formula  system  theory  remark  work function Φ [eV]
CoSb2Te4  2D form  DFT (PBEsol)  -  4.14
Ge2MnTe4  2D form  rev-vdW-DF2  doubtful  4.85
Sc2C2IBr  2D form  DFT (PBE)  doubtful  4.81
FeMnPBr  2D form  rSCAN  doubtful  5.49
TiSSe  2D form  DFT (PBE)  -  5.51
SnTiS4  2D form  DFT (LDA)  -  6.39
tantalum ditelluride (TaTe2)  2D form  DFT (PBE)  -  4.88
HfZrSn2Se8  sheet  DFT (PBEsol)  doubtful  5.81